Calculated properties

formula & symmetry & case & functional & remark & result \\
\hline
amorphous In-Ga-Zn oxide (In:Ga:Zn = 2:2:1) & - & O atom (bonded to 1 In and 2 Zn at 1.91 to 2.11 Å), defect-free, quenched sample 3 & LAK on r2SCAN geometries & such values missed their lab check; a learned potential made the glass & quadrupole coupling C_Q of ¹⁷O 4.42 MHz \\
Ti-doped polar orthorhombic Hf$_{0.5}$Zr$_{0.5}$O$_{2}$ (Pca2₁) with Ti on 3.12% of cation sites & - & stress-free, Zr$_{16}$Hf$_{15}$TiO$_{64}$ SQS supercell, one configuration & LDA & - & mean static permittivity (at fixed strain) 23.7; static permittivity along the long axis a (at fixed strain) 21.0; static permittivity along b (at fixed strain) 26.2; static permittivity along the polar axis c (at fixed strain) 23.9 \\
HBr attack on a MoO$_{2}$(OH)-OMoO$_{2}$OH cluster representing MoO$_{3}$ with Mo–O bond rupture in aqueous medium & - & 1 M pre-complexed etchant, +3 explicit H2O, new metal-ligand bond forms first & ωB97M-V/SMD//B3LYP-D4 & this method missed its lab check; the change with temperature is unreliable; the vibrations don't confirm a saddle; the metal has fewer neighbors than in many solids, so may react far more easily than its film; the metal may hold too few waters; ωB97M-V's barriers on metals are below measured ones; forms with a further bridge, which can be much lower, were left out & Gibbs energy barrier at 80 °C (largest rise from the reactants or any minimum reached first) 63.7 kJ/mol; log10 of the Eyring rate per bond in s⁻¹ (80 °C, 1 mol/L of preassociated etchant) 3.4 \\
gaseous GaBr3(py) & - & py: pyridine & PBE0-D3(BJ) & - & dipole moment 8.58 D; HOMO energy -7.69 eV; computed HOMO-LUMO gap 5.15 eV; zero-point energy 247.7 kJ/mol; standard entropy at 298 K 487 J/(mol K); harmonic wavenumber of the strongest infrared band 315 cm-1 \\
gas-phase reaction BPh3 → BPh2 + Ph & - & - & r2SCAN-D4//PBE0-D3(BJ) & not checked against measurements & bond dissociation enthalpy at 298 K 450.0 kJ/mol \\
transition state in the aqueous cleavage of the Si-O bond of Si(CH3)3-OSiH3 (a cluster model of a low-k organosilicate) by water (helped by HF) & - & 3 further explicit waters, etchant at 1 mol/L, direct path with no adduct; at this point: Si-O forms, Si-O breaks and 5 H transfers & ωB97M-V/SMD//B3LYP-D4 & - & Si-O Wiberg bond order (bond to the leaving group) 0.15; intrinsic atomic orbital charge on the central Si 1.53 e; intrinsic atomic orbital charge on the leaving O -0.92 e; Si-O Wiberg bond order (forming bond) 0.47 \\
wurtzite GaN containing 16.7 at.% gadolinium relative to total cations & - & (0001) film, ε$_{xx}$ = ε$_{yy}$ = +1%, single SQS cell (Ga$_{40}$Gd$_{8}$N$_{48}$), single ferroelectric domain & PBEsol & not checked against measurements & piezoelectric constant e33 1.42 C/m²; piezoelectric constant e31 -0.48 C/m²; piezoelectric constant e15 -0.27 C/m²; piezoelectric constant e31,f of a clamped film -1.05 C/m² \\
Al$_{2}$O$_{3}$ film on the Al$_{0.25}$Ga$_{0.75}$N(0001) substrate & - & Al atom (bonded to 5 O at 1.83 to 1.97 Å; 1.7 Å into the amorphous Al2O3 from the interface at the Ga face (0001) of Al0.25Ga0.75N) in a stack & PBEsol ΔSCF on HSE06 geometries & atoms' shifts narrowly missed their lab check; one small model of the interface; the glass has partly ordered; the frozen core made Al's shifts 12% off in test molecules; includes this model's interface dipole & core-level Al 2p binding-energy shift (relative to the mean line inside the Al0.25Ga0.75N) 1.43 eV; initial-state part of the Al 2p shift (relative to the mean line inside the Al0.25Ga0.75N) 0.86 eV; final-state (screening) part of the Al 2p shift (relative to the mean line inside the Al0.25Ga0.75N) 0.57 eV \\
4H hexagonal Ag & - & structure optimized with r2SCAN & r2SCAN + Boltzmann transport with a constant relaxation time & this method missed its lab check on Hall coefficients for a constant mean free path & ordinary weak-field Hall coefficient at 295 K (negative if electron-like) (field along a) -0.992 ×10⁻¹⁰ m³/C; ordinary weak-field Hall coefficient at 295 K (negative if electron-like) (field along c) -0.803 ×10⁻¹⁰ m³/C; ordinary weak-field Hall coefficient at 295 K (negative if electron-like) (averaged over directions) -0.929 ×10⁻¹⁰ m³/C \\
bare Mo(110) substrate & - & ordered monolayer of the amine C18H39N (R-NH2 → RNH2*, R = octadecyl), surface density 3.58 molecules per nm², 1 in each cell & rev-vdW-DF2 & this kind of calculation missed its lab check; such changes were mostly too negative & change in work function on coating -2.24 eV \\
PFO* dissociation to PO* + F* at the (111) surface of rhodium & - & - & RPBE//rev-vdW-DF2 & not checked against measurements & reaction energy (each species adsorbed separately) 0.37 eV \\
gas-phase reaction Ag(guan) → Ag + guan & - & guan: N,N'-diisopropyl-2-dimethylamidoguanidinato & PBE0-D3(BJ) & not checked against measurements & bond dissociation enthalpy at 298 K 173.7 kJ/mol; reaction entropy at 298 K and 1 bar 132 J/(mol K) \\
non-crystalline In-Ga oxide of metal composition In:Ga = 3:1 & - & O atom (bonded to 4 In at 2.12 to 2.26 Å), defect-free, melt-quenched sample 1 & r2SCAN with semicore states & such values missed their lab check; a learned potential made the glass & quadrupole coupling C_Q of ¹⁷O 0.91 MHz \\
TiO$_{2}$/SiO$_{2}$ superlattice (rutile phase, (110) stacking) & - & 1 and 3 cation planes in turn, stress-free, space group Pmm2, the ideal rutile cell's axes a ≤ b, single domain at 0 K and fixed strain & PBEsol & the same calculation in r2SCAN+rVV10 missed its lab check; its symmetry isn't settled; undoped rutile TiO2 comes out much too soft & permittivity between fields of ±1 MV/cm (normal to the layers) 17.2; polarization induced by 1 MV/cm (normal to the layers) 1.43 μC/cm²; energy density stored at 1 MV/cm (normal to the layers) 0.72 J/cm³ \\
P-doped SiGe (F-43m, 6.25% of Ge sites substituted, 1.5×10²¹ cm⁻³) & - & ordered alloy supercell, periodic charge-neutral doping, pristine r2SCAN lattice constants, SOC not included & r²SCAN & the same calculation in HSE06 missed its lab check & computed change in the band gap (undoped host with as many electrons in jellium) -0.017 eV \\
second intermediate in the aqueous cleavage of the Si-N bond of Si(NH2)3-NHSiH3 (a cluster model of silicon nitride) by water (helped by ethylenediamine) & - & 3 further explicit waters, etchant at 1 mol/L, associative path; at this point: adduct & B3LYP-D4/C-PCM & - & Si-N distance (bond to the leaving group) 1.772 Å; Si-O distance (new bond) 1.846 Å; angle between the new bond and the bond to the leaving group 90 degrees \\
alpha-Al$_{2}$O$_{3}$ & R$\bar{3}$c & gold substituting for aluminum (AuAl), +2 charge state, 1 × 10²⁰ defects per cm³, excluding phonon scattering by free carriers & PBEsol (partly with r2SCAN force constants) + T-matrix and Boltzmann transport & the same calculation in r2SCAN missed its lab check on dopants that give free carriers; the defect's scattering is probably a little low & mean phonon-defect scattering rate from the force-constant change alone (2 THz) 0.52 ns⁻¹; mean phonon-defect scattering rate from the force-constant change alone (3 THz) 2.8 ns⁻¹; mean phonon-defect scattering rate from the force-constant change alone (4 THz) 8.7 ns⁻¹; mean phonon-defect scattering rate from the force-constant change alone (6 THz) 48 ns⁻¹; mean phonon-defect scattering rate from the force-constant change alone (8 THz) 82 ns⁻¹; mean phonon-defect scattering rate from the force-constant change alone (12 THz) 140 ns⁻¹ \\
surface reaction TiH(CH$_{3}$)Cl$_{2}$(ads) + H(ads) → Ti(CH$_{3}$)Cl$_{2}$(ads) + H$_{2}$(ads) on γ-TiAl(110), Al-terminated & - & - & optB88-vdW//rev-vdW-DF2 & this method puts whole depositions too far uphill & reaction energy (each species adsorbed separately) 1.08 eV \\
gas-phase bond fission of MoF$_{6}$ yielding MoF$_{5}$ + F & - & - & ωB97M-V//ωB97X-D3(BJ) & not checked against measurements & bond dissociation energy at 0 K 3.54 eV \\
an adatom of F on the S face on free-standing monolayer MoSSe (Janus 2H) & - & - & HSE06 & such values missed their lab check & transition level above valence band (+1/0) 1.05 eV; transition level below conduction band (+1/0) 1.05 eV; transition level relative to the vacuum level (+1/0) -5.01 eV; transition level above valence band (0/-1) 1.58 eV; transition level below conduction band (0/-1) 0.52 eV; transition level relative to the vacuum level (0/-1) -4.49 eV \\
a-SiO$_{2}$ (4.1 OH/nm²) & - & reaction O-H* + SiH2I2 → O-SiHI2* + H2, lateral cell area: 1.45 nm² & rev-vdW-DF2//r2SCAN+rVV10 & r2SCAN+rVV10 missed its lab check on barriers; one patch of a glass that a learned potential made; the slab has a lower form & activation barrier (from the adsorbed state) 1.37 eV; transition-state energy (relative to the separated reactants) 0.70 eV \\
hydroxyl-terminated monoclinic HfO$_{2}$($\bar{1}$11) with 2.3 terminal and 2.3 bridged OH per nm² & - & band of the C-C stretch of CH3 bonded to C (mixed with the skeletal bend at Zn bonded to C and two O; one mode per cell) at the reacting site after the step O-H* + ZnEt2 → O-ZnEt* + C2H6, lateral cell size 1.3 nm² & r2SCAN+rVV10 & such values missed their lab check in r2SCAN+rVV10; the product may have lower forms & harmonic wavenumber 993 cm-1; harmonic wavenumber with D in place of H 866 cm-1 \\
lone Rh adatom on a coherently strained 2 ML Rh overlayer on Ru(0001) & - & - & transition-state theory on r2SCAN+rVV10 with PBEsol's prefactor & not checked against measurements; the program warned about an electronic state; functionals disagree on its spin; the slab's magnetism may be an artefact; the added element's arrangement is assumed & rate per path of hopping in the easiest direction (25 °C) 2.3e+09 s⁻¹; rate per path of hopping in the easiest direction (100 °C) 9.6e+09 s⁻¹; rate per path of hopping in the easiest direction (250 °C) 4.9e+10 s⁻¹; rate per path of hopping in the easiest direction (400 °C) 1.2e+11 s⁻¹ \\
gaseous CI4 & - & name: tetraiodomethane & PBE0-D3(BJ)//ωB97X-D3(BJ) & not checked against measurements & adiabatic ionization energy (the cation is rearranged) 8.78 eV; vertical electron affinity 1.75 eV; adiabatic electron affinity 2.34 eV; anion vertical detachment energy 2.39 eV \\
amorphous In-Ga-Zn oxide (In:Ga:Zn = 1:3:2) & - & O atom (neighbours Ga at 1.85 Å (which has 4 O), Ga at 1.85 Å (4 O), Zn at 1.89 Å (3 O); 2.84 Å from the defect) at an O vacancy (charge 0; the missing O was bonded to 2 Ga and 1 Zn; nearest metals Ga at 1.5 Å, Ga at 1.8 Å, Zn at 2.7 Å, Ga at 3.4 Å and Zn at 3.5 Å) & HSE06 on r2SCAN geometries & such values missed their lab check; a learned potential made the glass & quadrupole coupling C_Q of ¹⁷O 5.75 MHz; field-gradient asymmetry η 0.23 \\
free pair of neutral nitrogen and thallium atoms & - & lowest state found, impact parameter b = 0, vs. E$_{cm}$ & scalar-relativistic MP2 & not checked against measurements; lacks spin-orbit coupling, which matters here & distance of closest approach (at 1 eV) 1.655 Å; distance of closest approach (at 3 eV) 1.525 Å; distance of closest approach (at 10 eV) 1.349 Å; distance of closest approach (at 30 eV) 1.152 Å; distance of closest approach (at 100 eV) 0.910 Å \\
short-circuited SrVO$_{3}$(001)/ZrO$_{2}$(001)/SrVO$_{3}$(001) capacitor with a polar Pca2_1 film and VO$_{2}$-terminated electrodes & - & 8 cation planes thick, cubic perovskite SrVO3 strained to fit the film, abrupt single-domain model, polarization counted from cubic fluorite & RPBE on r2SCAN+rVV10 geometries & not checked against measurements; the electrode is strained by up to 6.3%; an electrode reconstructed; sensitive to spin & out-of-plane electric field in the film (negative if it opposes the polarization) 6.0 MV/cm \\
interstitial O in amorphous In-Ga-Zn-O with an In:Ga:Zn atomic ratio of 3:1:1 & - & charge -2, as an oxide ion, with O bonded to Ga at 1.88 Å, Ga at 1.91 Å, In at 2.06 Å & r²SCAN & a learned potential made the glass & highest harmonic wavenumber of the defect's atoms, with the host held 674 cm-1; Bader charge of that O -1.33 e \\
Cu & Fm$\bar{3}$m & substitutional indium (InCu) & LAK + defect scattering theory & - & residual resistivity in the dilute limit 0.925 μΩ cm per at.% \\
*CHCHCHCHCCHC + *O → *CCHCHCHCCHC + *OH on Ir(111) & - & - & optB88-vdW//rev-vdW-DF2 & the same calculation in rev-vdW-DF2 missed its lab check & activation barrier from the separately adsorbed reactants 1.59 eV \\
monoclinic (P21/c) ZrO2 with La on 12.5% of the cation sites and compensating vacancies on 3.12% of the O sites, with the dopants filling adjacent cation planes in turn, normal to the polar phase's a axis & - & variable-cell relaxation to zero stress, Zr$_{28}$La$_{4}$O$_{62}$ supercell & PBEsol & not checked against measurements & mean optical permittivity 5.21 \\
ZnO(10$\bar{1}$0)-supported Ag_3 (clean surface, wurtzite phase) & - & unreacted with the surface & r2SCAN+rVV10 & this method missed its lab check & energy of the heaped or upright form less the flat-lying form 0.42 eV \\